First-principles data

crystal, symmetry, system, method, result, experiment
vacancy-ordered double perovskite PbCs₂Cl₆, Fm3̄m, -, HSE06, calculated density 3.691 g/cm3; mean NN distance 2.811 Å; unit-cell parameter a 10.73 Å; mean distance between the lead site and the 6 closest atoms 2.530 Å, a = 10.42 Å (K2PtCl6 type)
rhombohedral GeH, R3̄m, -, r²SCAN+D3(BJ), calculated density 3.727 g/cm3; mean NN distance 1.531 Å; unit-cell parameter a 4.025 Å; average first-shell bond length around the Ge site 1.531 Å, -
tetragonal SnCu₂LaGe, I4mm, -, r2SCAN, calculated density 7.638 g/cm3; mean NN distance 2.645 Å; unit-cell parameter a 4.341 Å; c-axis lattice parameter 10.55 Å; mean distance between the copper site and the 4 closest atoms 2.522 Å, -
tetragonal GaMoTa₂, P4/mmm, -, r2SCAN, calculated density 13.26 g/cm3; mean NN distance 2.786 Å; unit-cell parameter a 3.340 Å; c-axis lattice parameter 5.923 Å; mean distance between the gallium site and the 14 closest atoms 2.972 Å, -
orthorhombic In₃AlZn₂Zr₂, Fmmm, -, r2SCAN, calculated density 7.404 g/cm3; mean NN distance 2.992 Å; unit-cell parameter a 8.459 Å; unit-cell edge length b 8.464 Å; c-axis lattice parameter 8.579 Å; mean Al–neighbor distance (12 nearest neighbors) 3.005 Å, -
rhombohedral PbZrO3, R3m, -, r2SCAN, calculated density 7.806 g/cm3; mean NN distance 2.108 Å; unit-cell parameter a 5.900 Å; c-axis lattice parameter 7.333 Å; mean distance between the zirconium site and the 6 closest atoms 2.113 Å, PbZrO3 (Pbam): density = 8.3 g/cm³
hexagonal GaHf₂N, P6₃/mmc, -, r2SCAN, calculated density 11.90 g/cm3; mean NN distance 2.398 Å; unit-cell parameter a 3.205 Å; c-axis lattice parameter 13.83 Å; mean distance between the gallium site and the 12 closest atoms 3.038 Å, -
LaTi2Ga2, I4/mmm, -, r2SCAN, calculated density 5.800 g/cm3; mean NN distance 2.785 Å; unit-cell parameter a 4.191 Å; c-axis lattice parameter 12.20 Å; mean distance between the titanium site and the 8 closest atoms 2.843 Å, -
zincblende InSb, -, +2.4% uniaxial strain along [001], r2SCAN, calculated density 5.530 g/cm3; mean NN distance 2.847 Å; minimum first-shell distance around In 2.847 Å; distance from In to its farthest first-shell neighbor 2.847 Å; average transverse strain -0.758 %, unstrained InSb (F-43m): density = 5.78 g/cm³ (300 K)
hexagonal Ga₂Mg₃Ca₃, P6̄2m, -, r2SCAN, calculated density 2.577 g/cm3; mean NN distance 3.069 Å; unit-cell parameter a 7.822 Å; c-axis lattice parameter 4.045 Å; mean distance between the gallium site and the 9 closest atoms 3.088 Å, -
rhombohedral BiK₂CsF₆, R3, -, HSE06, calculated density 3.941 g/cm3; mean NN distance 2.404 Å; unit-cell parameter a 6.748 Å; c-axis lattice parameter 17.12 Å; mean distance between the potassium site and the 6 closest atoms 2.691 Å, -
orthorhombic Cu₆Sc₃In₂Mg, Immm, -, r2SCAN, calculated density 6.638 g/cm3; mean NN distance 2.716 Å; unit-cell parameter a 4.489 Å; unit-cell edge length b 6.359 Å; c-axis lattice parameter 13.50 Å; mean Mg–neighbor distance (8 nearest neighbors) 2.691 Å, -